Simulation summary

formula	symmetry	system	theory	remark	result
Al1 Ni1	Pm3̄m, No. 221	under a constant hydrostatic tension of 2 GPa, in tension along [100], other stresses relaxed, stress and strain counted from the hydrostatic state	DFT (r2SCAN)	past the first instability in r2SCAN	bond length d of the most stretched Ni–Ni pair at a tensile strain of 40% 4.020 Å; bond length d of the most stretched Ni–Ni pair at a tensile strain of 42.5% 4.092 Å; bond length d of the most stretched Ni–Ni pair at a tensile strain of 45% 4.163 Å; bond length d of the most stretched Ni–Ni pair at a tensile strain of 47.5% 4.235 Å; bond length d of the most stretched Ni–Ni pair at a tensile strain of 50% 4.307 Å; bond length d of the most stretched Ni–Ni pair at a tensile strain of 52.5% 4.379 Å
monoclinic HfO₂	P2₁/c, No. 14	Y-Mg pair (Y_Hf–Mg_Hf), charge -1	DFT (r2SCAN)	-	q_Bader(Hf) for one atom 4.7 Å from the defect center 2.65 e
Ru	P6₃/mmc, No. 194	Ti-Cl complex (substitutional Ti and off-center substitutional Cl on two Ru sites), 96-site supercell, 2.30 Å apart, on lattice sites 2.65 Å apart, sharing 2 host neighbours, Cl beside 2 Ru	RPBE on rescaled r2SCAN geometries	the same calculation in r2SCAN missed its lab check on indium's pairs in Cu and Ag; may include binding to the vacancy beside Cl	pair binding energy (positive when binding is favorable) 0.340 eV
alpha-quartz SiO2	P3221	C on O's site next to Mg on Si's site, in its lowest form at each charge	DFT (r2SCAN)	depends on the cell's size; not checked against measurements	relaxation volume in charge state +1 with the Fermi level at the valence band maximum -25.2 Å^3; relaxation volume of the defect with charge +1, electron chemical potential at the CBM -10.3 Å^3
amorphous In-Ga-Zn oxide (In:Ga:Zn = 3:1:2)	-	Zn atom (bonded to 4 O; 3.00 Å from the defect) at an O vacancy with one H 4.0 Å away (charge -1; as H on metal; the missing O was bonded to 2 In and 2 Zn; the metals nearest to the vacant site are In at 1.3 Å, In at 1.7 Å, In at 2.8 Å, Zn at 3.8 Å and Ga at 3.8 Å)	DFT (r2SCAN)	such values missed their lab check; a learned potential made the glass; metals trap two of the electrons, and in HSE06 such forms are almost never as stable as charge +1	C_Q(⁶⁷Zn) -10.3 MHz; EFG asymmetry parameter η 0.37
A-La₂O₃	-	N-F pair (N_O–F_O), charge 0, on the O site with 6 La at 2.73 Å and the O site with 4 La at 2.37 to 2.45 Å, atom: O with 4 La at 2.31 to 2.46 Å, 4.9 Å from the defect	r2SCAN ΔSCF	such values missed their lab check	O 1s binding energy shift with respect to the corresponding site in the pristine bulk 0.12 eV; O 1s core-level shift with respect to the site-averaged pristine bulk value 0.25 eV; initial-state component of the oxygen 1s XPS chemical shift, referenced to the same crystallographic site in the defect-free host 0.09 eV; final-state contribution to the O 1s core-level shift relative to the same site in the perfect crystal 0.03 eV
4H-SiC	-	Co interstitial defect (Coᵢ), 4H polytype, charge +1, 2 unpaired electrons, no free-carrier scattering, 1e20 defects/cm³, averaged over directions	r2SCAN + T-matrix and Boltzmann transport	this method missed its lab check on dopants that give free carriers; the defect's scattering is probably a little low; leaves out scattering by the defect's spin or reorientation	κL (300 K, massless defect, IFC perturbation only) 336 W/(m·K)
gaseous Cu(nacnac)(C2H4)	-	name: (N,N'-dimethyl-2,4-pentanediiminato)(ethylene)copper	G0W0@ωB97X-D3(BJ)//ωB97X-D3(BJ)	not checked against measurements	binding energy of the occupied level numbered 7 from the HOMO, degenerate sets counted once 10.1 eV; binding energy of the occupied level numbered 8 from the HOMO, degenerate sets counted once 10.6 eV; binding energy of the occupied level numbered 9 from the HOMO, degenerate sets counted once 10.7 eV; binding energy of the occupied level numbered 10 from the HOMO, degenerate sets counted once 11.2 eV; binding energy of the occupied level numbered 11 from the HOMO, degenerate sets counted once 11.8 eV; binding energy of the occupied level numbered 12 from the HOMO, degenerate sets counted once 12.4 eV
bare Ir(111)	-	band of the antisymmetric deformation of CH3 bonded to Pt (6 modes per cell) at the reacting site after the step Pt(MeCp)Me3 → C9H15Pt* + H* (Pt(MeCp)Me3 dissociates at a C-H bond of the ring's methyl), 1.0 nm² cell	r2SCAN+rVV10	such values missed their lab check in r2SCAN+rVV10; the product may have lower forms	ω_harm (intensity-weighted mean) 1443 cm-1; harmonic frequency with H replaced by D 1049 cm-1
wurtzite ZnO(101̄0) hydroxylated to 3.0 terminal and 3.0 bridging OH plus 3.0 adsorbed H₂O per nm²	-	C atom (in C4H12NSi; bonded to 3 H and C; one of 2 alike) of the adsorbed product of the step O-H* + SiH2(NEt2)2 → O-SiH2(NEt2)* + HNEt2, coverage 0.75 per nm²	PBEsol ΔSCF on r2SCAN+rVV10 geometries	not checked against measurements; the product may have lower forms	C 1s binding energy shift vs. C bonded to 3 H and C in gas-phase BDEAS -0.87 eV
gas-phase protolysis Cu(P(CH3)3)Cp + HI → Cu(P(CH3)3)I + CpH	-	-	ωB97X-D3(BJ)	-	ΔS of reaction at 1 bar and 298 K 15.0 J/(mol K); ZPE contribution to the enthalpy of reaction 14.2 kJ mol⁻¹
product-side complex on the gas-phase ligand-exchange pathway from SiF₄ + AlI₃ to SiF₃I + AlFI₂	-	singlet	ωB97X-D3(BJ)	-	relative entropy at 298 K and 1 bar (vs. separated reactants) -136.4 J/(mol K); internuclear distance R(F–Al) of the additional bond between the two reactant fragments 2.02 Å; Mayer bond order (MBO) of the additional F–Al bond linking the reactants 0.34; Hirshfeld charge of the first reactant fragment -0.15 e
clean bixbyite Sc₂O₃(111)	-	reaction Sc* + TaCl5(g) → [1 Ta in Sc's place, with 2 Cl adsorbed]* + ScCl3(g) at a top Sc atom (originally bonded to 5 O), 1.67 nm² cell	rev-vdW-DF2//r2SCAN+rVV10	not checked against measurements	ΔE_rxn of the conversion -3.03 eV
the reaction Al(CH3CH(CH2)CH3)(Cp)* → Al(Cp)* + CH3CH(CH2)CH3* on Al-terminated D023-ZrAl3(110)	-	-	harmonic transition-state theory on optB88-vdW//rev-vdW-DF2	the same calculation in rev-vdW-DF2 missed its lab check on barriers; no saddle, as the path falls straight to the products	log10 of the forward rate coefficient in s⁻¹ at 200 °C 12.0; log10 of the forward rate coefficient in s⁻¹ at 300 °C 12.1; log10 of the forward rate coefficient in s⁻¹ at 400 °C 12.2; common logarithm of the rate constant of the back reaction in s⁻¹ per site, at 300 °C and unit coverages 10.9
OCHCHCO adsorbed on the Rh (100) facet	-	-	detailed balance with unit sticking on rev-vdW-DF2	this method missed its lab check on binding energies	log10(k_des/s⁻¹) at 200 °C -11.5; log10(k_des/s⁻¹) at 300 °C -6.1; log10(k_des/s⁻¹) at 400 °C -2.3
amorphous In-Ga-Zn-O (In:Ga:Zn = 1:3:2)	-	O atom (bonded to 1 In and 2 Ga at 1.87 to 2.18 Å), defect-free, quenched sample 8	HSE06 on r2SCAN geometries	such values missed their lab check; a learned potential made the glass	¹⁷O quadrupole coupling constant (C_Q) 4.30 MHz
2H-WSe2	P63/mmc	Ta on W's site next to a vacancy of Se, 2H polytype, at the measured lattice, charge -1, atom: W with 5 Se at 2.50 to 2.54 Å and 1 Ta at 3.09 Å, 2.5 Å from the defect	HSE06 ΔSCF on r2SCAN geometries	such values missed their lab check, which had only other elements	W 4f core-level shift relative to the perfect crystal -0.53 eV
elementary step SiH₂Cl₂* → SiHCl₂* + H* on the Si termination of TaSi₂(101̄2) at 7.9 nm⁻² Br precoverage	-	1.53 nm² cell	harmonic transition-state theory on rev-vdW-DF2	this method missed its lab check on clean surfaces' barriers; the surface itself rearranges; an adsorbed state may be short-lived; it may split as it lands; the layer has a lower arrangement that the search missed; the layer rearranges into a higher form than its reference, and a lower one may exist; may include a further rebuilding of the surface; the barrier may be far too high, as the top wasn't joined to the reactant; no saddle, as the path falls straight to the products	log10 of the forward rate coefficient in s⁻¹ at 200 °C -5.4; log10 of the forward rate coefficient in s⁻¹ at 300 °C -2.7; log10 of the forward rate coefficient in s⁻¹ at 400 °C -0.7
amorphous In-Zn oxide (In:Zn = 1:5)	-	O atom (bonded to 2 In and 2 Zn; 3.66 Å from the defect) at interstitial H (charge -1; as a hydroxyl; nearest metals Zn at 2.5 Å, Zn at 2.5 Å, Zn at 2.5 Å, Zn at 2.6 Å and Zn at 3.1 Å)	LAK on r2SCAN geometries	such values missed their lab check; a learned potential made the glass; it may ionize in a larger cell; metals trap two of the electrons, and in HSE06 such forms are almost never as stable as charge +1	¹⁷O quadrupole coupling constant (C_Q) 2.50 MHz
cubic Y2O3	Ia-3	Sn on Y's site, charge -2, spin 1/2, on the Y site with 6 O at a mean 2.28 Å, about C3 symmetry, nucleus: O with 3 Y at 2.18 to 2.29 Å and 1 Sn at 2.39 Å, 2.39 Å from the atom with the most spin, mean of 3 alike	hybrid DFT (HSE06)	this charge is never the stable one	¹⁷O A-tensor eigenvalue of smallest magnitude 3.22 MHz; oxygen-17 hyperfine interaction tensor eigenvalue with the middle absolute value 4.04 MHz; ¹⁷O HFC principal value Aii (greatest in magnitude) -6.93 MHz; core spin-polarisation contribution to A_iso(¹⁷O) 2.22 MHz
missing oxygen atom in amorphous In-W-Zn oxide with In, W and Zn in the atomic ratio 3:1:2	-	mean over 5 sites with 2 In + 2 Zn around the O site, Fermi level at the conduction band minimum, against ½O2	hybrid DFT (HSE06)	a learned potential made the glass; not checked against measurements; single trapped electrons weren't searched, and may be lower in hybrids; some of its traps are shallow in r2SCAN, and may ionise in a larger cell; at some sites another trap is over 1 eV lower	formation energy at charge 0 3.32 eV
rearranged form of bare β-Si3N4(0001), after adsorbing 9.3 H per nm²	-	reaction H(g) → H(surface), 1.50 nm² cell	r2SCAN+rVV10	not checked against measurements; a rebuilt layer, which a real surface needn't reach; its edge-sharing tetrahedra may be unusually reactive	coverage-averaged reaction energy, 0 → this coverage -3.62 eV
reaction in water in which H₂O₂, acting with the F⁻ anion, oxidizes the Si–Ge bond of Si(GeH₃)₂(OH)-GeH₃ (a molecular model of SiGe)	-	3 further explicit waters, etchant at 1 mol/L, its parts already together, multistep oxidation	ωB97M-V/SMD//B3LYP-D4	this method missed its lab check; ωB97M-V's barriers for Ge and SiGe are far above those from measured etch rates	Gibbs free energy barrier at 25 °C (largest rise from the reactants or any preceding minimum) 79.2 kJ mol⁻¹; log₁₀(k_TST/s⁻¹) per bond (25 °C, [preassociated etchant] = 1 M) -1.1
single Os_ad on clean NiSi(010) (standard Pnma setting, b shorter than a and c)	-	-	transition-state theory on rev-vdW-DF2 with r2SCAN+rVV10's prefactor	the same calculation in r2SCAN+rVV10 missed its lab check on barriers; the thin slab distorts; the surface is metastable, as it has a lower form; the prefactor is assumed, and may be tenfold off	per-path rate constant for hopping in the lowest-barrier direction at 25 °C 1.6e-11 s⁻¹; per-path rate constant for hopping in the lowest-barrier direction at 100 °C 8.5e-07 s⁻¹; per-path rate constant for hopping in the lowest-barrier direction at 250 °C 0.20 s⁻¹; per-path rate constant for hopping in the lowest-barrier direction at 400 °C 200 s⁻¹
gaseous ScH(OMe)2	-	name: hydridodimethoxoscandium	G0W0@ωB97X-D3(BJ)//ωB97X-D3(BJ)	not checked against measurements	binding energy of the occupied level numbered 7 from the HOMO, degenerate sets counted once 21.9 eV; binding energy of the occupied level numbered 8 from the HOMO, degenerate sets counted once 29.9 eV; binding energy of the occupied level numbered 9 from the HOMO, degenerate sets counted once 39.0 eV
the intermediate in the aqueous cleavage of the B-O bond of [B(OH)3-OSiH3]⁻ (a cluster model of borosilicate glass) by HF	-	3 further explicit waters, etchant at 1 mol/L, dissociative path; at this point: with the bond broken and nothing in its place	ωB97M-V/SMD//B3LYP-D4	-	IAO charge on the central B atom 0.95 e; IAO charge on the leaving O -0.95 e
zinc-blende SiGe	F-43m	B on Si's site next to a vacancy of Si, an ordered alloy, net spin 1 μB at charge -2 and 0 μB at charge -3	DFT (r2SCAN)	the spin is unsure; the same atoms are lower as another defect; the pair isn't bound at some charges; one charge would lose its carrier to a band; such energies were too low in their lab check	classical (Franck-Condon) emission energy for radiative hole capture at charge -3 0.74 eV
coherently strained Al₀.₂₅Ga₀.₇₅As on GaAs(001)	-	Ga atom (bonded to 4 As at 2.44 to 2.49 Å; 2.5 Å from the defect's centre; 6.3 Å into the Al0.25Ga0.75As from the interface) at interstitial H (charge -1; 4.8 Å into the Al0.25Ga0.75As from the interface) in a stack	PBEsol ΔSCF on HSE06 geometries	atoms' shifts narrowly missed their lab check; one small model of the interface; the alloy is an ordered stand-in; includes this model's interface dipole	Ga 2p XPS peak shift towards higher binding energy from the mean peak position inside defect-free GaAs -0.27 eV; initial-state contribution to the Ga 2p core-level shift relative to the mean line position inside defect-free GaAs -0.33 eV; final-state shift ΔE_fin(Ga 2p) relative to the defect-free GaAs interior mean 0.06 eV
clean silver (111) surface	-	ordered monolayer of the amine C4H11N (R-NH2 → RNH2*, R = butyl), 3.97 molecules per nm², 2 per cell	BEEF-vdW on rev-vdW-DF2 geometries	not checked against measurements	work function of the bare surface 4.67 eV
Al1 Os1	Pm3̄m, No. 221	freestanding (110) thin film (t = 0.85 nm), 4 atomic layers, 300 K, current along [1-10]	PBEsol on rescaled r2SCAN geometries	not checked against measurements	Sharvin conductance per unit width 10.8 G₀/nm; Sharvin conductance per unit area 0.990 ×10¹⁵ S/m²; specific ballistic conductance (G/A) divided by its bulk value 0.722; conductivity relative to bulk at the same constant relaxation time 0.533
pristine Al(111)	-	band of the Al-Si stretch of Si bonded to Al and three C (mixed with the motion of the slab's own bonds; 2 modes per cell) at the reacting site before the step SiMe3* → SiMe2* + Me* (earlier: SiMe3(NMe2) dissociates at its bond to NMe2), 1.1 nm² cell	DFT (PBEsol)	-	average length of the bonds undergoing the stretching vibration 2.532 Å
As2 Ga1 In1	-	struck As lattice atom, CuAu-ordered zinc blende structure, bonded to 2 Ga and 2 In, 144-atom cell at 0 K, kicked along [0.53 -1 -0.79], 57° from pointing at a bonded neighbour, on a line that passes 1.5 Å from the In atom 4.7 Å ahead, one trajectory after a recoil of 11.9 eV	r2SCAN molecular dynamics	-	distance of the primary knock-on atom (PKA) from its initial position at 675.87 fs 5.42 Å